Sc2TeS2 (Fddd) was studied in DFT-HSE06, where its calculated electronic band gap equals 0.7 eV.
Within DFT-HSE06, MoCaO3 (Pnma) is found to have a calculated electronic band gap of 1.2 eV.